First-principles data

Calculations on a two-dimensional crystal of MoReS4 (in-plane strain: -2.4%, biaxial) with GGA-PBE yield a DOS within ~0.2 eV of EF of 0.470 states/eV per atom, a ΔE vs. the undeformed cell of 12.69 meV per atom and a mean in-plane 2D stress (positive = tensile) of -3.000 N/m.

Calculations on ThTc2Si2 (space group I4/mmm) with GGA-PBEsol yield a DOS within ~0.2 eV of EF of 0.967 states/eV per atom.

Calculations on a two-dimensional crystal of VSe2 (vanadium diselenide) with LDA (remark: doubtful) yield a DOS within ~0.2 eV of EF of 0.872 states/eV per atom and a largest single-site spin moment (m_max) of 0.000 μB.

With PBE+D3(BJ), we obtain for BiTaS2Se2 (space group Cm) (uniaxially strained by +3% along [010]) a DOS within ~0.2 eV of EF of 0.245 states/eV per atom, a ΔE vs. the undeformed cell of 5.723 meV per atom and a uniaxial stress σ (positive in tension) of 2.540 GPa.

With r²SCAN, we obtain for B32 LiCd a DOS within ~0.2 eV of EF of 0.313 states/eV per atom and an avg. Fermi velocity vF of 10.88 10⁵ m/s.

With r2SCAN+rVV10, we obtain for Ti3WIrCu5 (space group Amm2) a DOS within ~0.2 eV of EF of 0.641 states/eV per atom.

With PW91, we obtain for a two-dimensional crystal of Mn2P2S3Te3 (in-plane strain: +4%, biaxial) a DOS within ~0.2 eV of EF of 0.365 states/eV per atom, a spin polarization P close to the Fermi level of 59.45 % and a largest single-site spin moment (m_max) of 4.115 μB.

With PW91, we obtain for CuCd2ZnO4 (space group Amm2) (remark: doubtful) a DOS within ~0.2 eV of EF of 0.078 states/eV per atom and a spin polarization P close to the Fermi level of 14.93 %.

With GGA-PBEsol, we obtain for CoNiSi2 (space group Pmm2) (-1% uniaxial strain along [001]) a DOS within ~0.2 eV of EF of 0.402 states/eV per atom, an avg. Fermi velocity vF of 3.712 10⁵ m/s, a spin polarization P close to the Fermi level of -22.36 %, a largest single-site spin moment (m_max) of 0.277 μB, a ΔE vs. the undeformed cell of 1.260 meV per atom and a uniaxial stress σ (positive in tension) of -3.575 GPa.

Calculations on BaPd2PSb (space group P4mm) (+1% isotropic strain within the (001) plane) with GGA-PBE yield a DOS within ~0.2 eV of EF of 0.314 states/eV per atom, a ΔE vs. the undeformed cell of 1.581 meV per atom and a direction-averaged in-plane stress σip (positive for tension) of 1.134 GPa.

With r²SCAN, we obtain for L12 Pt3Fe (space group Pm-3m) (remark: not the ground state) a DOS within ~0.2 eV of EF of 0.763 states/eV per atom, an avg. Fermi velocity vF of 4.085 10⁵ m/s, a spin polarization P close to the Fermi level of -22.09 % and a largest single-site spin moment (m_max) of 3.525 μB. Experimentally, it has an ordered moment of 3.3 μB (Cu3Au type, for Fe, atomically ordered, neutron diffraction).

Calculations on TiN (titanium nitride) (space group P63/mmc) (cell parameters taken from ZrN) with LDA yield a DOS within ~0.2 eV of EF of 0.485 states/eV per atom.

Calculations on Be (beryllium) (space group P63/mmc) (-1.6% isotropic strain within the (0001) plane) with optB86b-vdW yield a DOS within ~0.2 eV of EF of 0.066 states/eV per atom, a ΔE vs. the undeformed cell of 4.472 meV per atom and a direction-averaged in-plane stress σip (positive for tension) of -5.667 GPa.

Calculations on NbWCN (space group Pmm2) with GGA-PBE yield a DOS within ~0.2 eV of EF of 0.124 states/eV per atom.

With LDA, we obtain for RuNiSi4 (space group R-3m) (P = 7.5 GPa) a DOS within ~0.2 eV of EF of 0.331 states/eV per atom.

Calculations on TaCo (space group Pm-3m) with GGA-PBEsol (remark: not the ground state; doubtful) yield a DOS within ~0.2 eV of EF of 1.204 states/eV per atom, an arithmetic mean of the Voigt and Reuss shear moduli of 22.71 GPa, an isotropic Young's modulus in the Voigt–Reuss–Hill (VRH) scheme of 65.21 GPa, a c11 of 170.4 GPa, a c12 of 167.6 GPa and a ν_VRH of 0.435.